First-principles data

With DFT-LDA, we obtain for barium bismuth sulfide (BaBi$_2$S$_4$) (R$\bar{3}$m) (at the lattice parameters of SrBi$_2$S$_4$) (remark: without LO-TO splitting) a highest phonon wavenumber at q = 0 (without LO–TO splitting) of 282 1/cm.
With SG4, we obtain for AsGa$_4$P$_2$Sb (P3m1) (-1% uniaxial deformation along [1$\bar{1}$00]) (remark: without LO-TO splitting) a highest phonon wavenumber at q = 0 (without LO–TO splitting) of 363 1/cm.
Calculations on rubidium tin arsenide (RbSnAs) (R3m) with GGA-PBEsol (remark: without LO-TO splitting) yield a highest phonon wavenumber at q = 0 (without LO–TO splitting) of 212 1/cm.
Calculations on H$_2$HfS (R3m) with r²SCAN (remark: without LO-TO splitting) yield a highest phonon wavenumber at q = 0 (without LO–TO splitting) of 1461 1/cm.